Simulation summary

1. FeCo$_{3}$ in Pm-3m, No. 221, in the TiCo$_{3}$ lattice: PBEsol (remark: doubtful) N(E) within ~0.2 eV of E$_{F}$ 1.046 states/eV per atom, spin polarisation near the Fermi level -70.09 %, maximum local spin moment 2.643 μB
2. PdTe$_{5}$ in C2/m, No. 12, -2% equibiaxial strain in (001): PBEsol+SOC N(E) within ~0.2 eV of E$_{F}$ 0.237 states/eV per atom